Calculated properties

PBEsol on HSE06 geometries run on wurtzite AlN, Ca_Al-Ge_Al associate, charge -1, spin 1/2, about C1 symmetry, nucleus: Al with 4 N at 1.83 to 1.90 Å, 3.27 Å from the atom with the most spin (remark: this charge is never the stable one) finished: ²⁷Al quadrupolar coupling constant = -4.06 MHz, Voronoi spin population of the atom = 0.016 electrons
DD-PBE0 on HSE06 geometries run on α-Al2O3, C_Al-Zn_Al associate, charge +3, spin 3/2, about C3 symmetry, nucleus: Al with 6 O at 1.84 to 2.00 Å, 1.86 Å from the atom with the most spin, mean of 3 alike (remark: a state with opposed spins is lower; the ground state is unsure) finished: ²⁷Al quadrupolar coupling constant = 2.14 MHz, Voronoi spin population of the atom = -0.005 electrons